Formula	Symmetry	Functional	Largest atomic moment [μB]	Magnetisation [T]	Size of the spin polarisation at Fermi level [%]	Lead of parallel spins over the best other order [meV per magnetic atom]
Fe2CoOs	Fm-3m	r2SCAN+rVV10	3.12	2.08	43	5